DFT results

Calculations on cubic HfTcRhSn (F-43m) with r2SCAN yield a 5s orbital population per Sn atom (occupied states) of 1.2, a Sn 5s-band center vs. EF (occupied states) of -9.25 eV, a 5p orbital population per Sn atom (occupied states) of 2.7 and a Sn 5p-band center vs. EF (occupied states) of -4.57 eV. With r2SCAN, we obtain for tetragonal Sr2Cu2ZnO2S2 (I4/mmm) a 3p orbital population per S atom (occupied states) of 5.2 and a band center ε_3p − E_VBM of occupied S states of -4.07 eV. Calculations on orthorhombic La3ZnSi3 (Imm2) with r2SCAN yield a 3p orbital population per Si atom (occupied states) of 3.0 and a Si 3p-band center vs. EF (occupied states) of -2.59 eV. Calculations on triclinic ScZr4Ti (P-1) with r2SCAN yield a 3d orbital population per Sc atom (occupied states) of 1.8, a Sc 3d-band center vs. EF (occupied states) of -1.07 eV, a 4d orbital population per Zr atom (occupied states) of 3.2, a Zr 4d-band center vs. EF (occupied states) of -1.34 eV, a 3d orbital population per Ti atom (occupied states) of 2.8 and a Ti 3d-band center vs. EF (occupied states) of -1.16 eV. Calculations on tetragonal In2AlSe4 (I-42m) with r2SCAN+rVV10 yield a 5s orbital population per In atom (occupied states) of 1.2, an In 5s-band center vs. EF (occupied states) of -6.13 eV, a 5p orbital population per In atom (occupied states) of 1.5, a 3p orbital population per Al atom (occupied states) of 1.7, a 4p orbital population per Se atom (occupied states) of 4.5 and a Se 4p-band center vs. EF (occupied states) of -4.10 eV. Calculations on tetragonal Mg5Zn2In (I4/mcm) with r2SCAN yield a 3d orbital population per Zn atom (occupied states) of 10, a Zn 3d-band center vs. EF (occupied states) of -7.70 eV, a 5s orbital population per In atom (occupied states) of 1.7, an In 5s-band center vs. EF (occupied states) of -5.90 eV, a 5p orbital population per In atom (occupied states) of 3.8 and an In 5p-band center vs. EF (occupied states) of -2.50 eV. Calculations on monoclinic La4CoPd (C2/c) with r2SCAN yield a 5d orbital population per La atom (occupied states) of 2.3, a La 5d-band center vs. EF (occupied states) of -1.53 eV, a 4f orbital population per La atom (occupied states) of 0.2, a La 4f-band center vs. EF (occupied states) of -1.44 eV, a 3d orbital population per Co atom (occupied states) of 7.9 and a Co 3d-band center vs. EF (occupied states) of -1.81 eV. Calculations on Cs2SiSeS2 (C2/m) with r2SCAN+rVV10 yield a 5p orbital population per Cs atom (occupied states) of 6.0, a band center ε_5p − E_VBM of occupied Cs states of -7.73 eV, a 3p orbital population per Si atom (occupied states) of 2.2, a 4p orbital population per Se atom (occupied states) of 4.9, a band center ε_4p − E_VBM of occupied Se states of -1.09 eV and a 3p orbital population per S atom (occupied states) of 4.9. Calculations on monoclinic RbCoRuCl6 (C2) with r2SCAN+U+rVV10 yield a 3p orbital population per Cl atom (occupied states) of 5.5 and a band center ε_3p − E_VBM of occupied Cl states of -3.39 eV. With r2SCAN+rVV10, we obtain for orthorhombic Ca4AgN (Cmcm) a 4d orbital population per Ag atom (occupied states) of 9.9, an Ag 4d-band center vs. EF (occupied states) of -4.74 eV, a 2p orbital population per N atom (occupied states) of 4.9 and a N 2p-band center vs. EF (occupied states) of -2.57 eV. With r2SCAN+rVV10, we obtain for triclinic C6H7IN2S (P-1) a 2p orbital population per C atom (occupied states) of 2.5, a band center ε_2p − E_VBM of occupied C states of -5.98 eV, a 1s orbital population per H atom (occupied states) of 0.6, a band center ε_1s − E_VBM of occupied H states of -7.37 eV, a 2p orbital population per N atom (occupied states) of 3.4 and a band center ε_2p − E_VBM of occupied N states of -6.90 eV. Calculations on rhombohedral Cs4Ac3BiS8 (R-3m) with r2SCAN+rVV10 yield a 5p orbital population per Cs atom (occupied states) of 5.9, a band center ε_5p − E_VBM of occupied Cs states of -7.65 eV, a 6s orbital population per Bi atom (occupied states) of 2.0, a band center ε_6s − E_VBM of occupied Bi states of -9.27 eV, a 6p orbital population per Bi atom (occupied states) of 2.1 and a 6d orbital population per Ac atom (occupied states) of 1.7.